PBEsol predicts that nickel disilicide (No. 225) has a density of states within about 0.2 eV of the Fermi energy of 0.294 states/eV per atom, a ⟨vF⟩ of 6.676 10⁵ m/s, a shear modulus (VRH average) of 52.16 GPa, a modulus of elasticity (Hill average) of 141.0 GPa, a C11 of 198.2 GPa and a C12 of 138.3 GPa.

PBEsol predicts that Mo2RuCo (No. 123) (in the Ta2RuCo lattice) has a density of states within about 0.2 eV of the Fermi energy of 1.770 states/eV per atom, a ⟨vF⟩ of 2.459 10⁵ m/s, a spin polarization ratio near the Fermi energy of -14.24 % and a maximum spin magnetic moment on a single atom of 1.493 Bohr magnetons.